| crystal | symmetry | case | functional | remark | highest-frequency Γ mode without LO–TO splitting [cm^-1] | measured |
|---|---|---|---|---|---|---|
| Cu2CdSiS2Te2 | C2 | under uniaxial strain of +1% in the [001] direction | PBEsol | without LO-TO splitting | 458 | - |
| MoGeO2 | R-3m | under uniaxial strain of -1% in the [11-20] direction | r2SCAN | without LO-TO splitting | 589 | - |
| Nb5In3 | Cmmm | - | PET-MAD-S 1.6 (machine-learned potential) | without LO-TO splitting | 227 | - |
| Al3As2Sb | I-4m2 | at p = 6 GPa | r2SCAN | without LO-TO splitting | 402 | - |
| Rb4OBrI | I4mm | - | SevenNet-0 (machine-learned potential) | without LO-TO splitting | 200 | - |
| CdIn2S4 | I-42m | +4.5% shear deformation between [001] and [100] | r2SCAN | without LO-TO splitting | 326 | unstrained CdIn2S4 (spinel, Fd-3m): highest zone-centre phonon 374 cm⁻¹ (76 K, A1g, Raman) |
| ordered Be2Zr0.5Ti0.5 | Immm | - | PET-MAD-S 1.6 (machine-learned potential) | without LO-TO splitting | 608 | - |
| La3FeBi | R3m | - | MACE-MPA-0 (machine-learned potential) | without LO-TO splitting | 111 | - |
| GaAl2N3 | I4/mmm | at p = 5 GPa | PET-MAD-S 1.6 (machine-learned potential) | without LO-TO splitting | 730 | - |
| HgCd3S4 | R3m | - | r2SCAN | without LO-TO splitting | 294 | - |
| MgBePb2As4 | I-4 | - | SOGGA11 | without LO-TO splitting | 526 | - |
| TaHfSi | Fmmm | - | PET-OMAD-S (machine-learned potential) | without LO-TO splitting | 376 | - |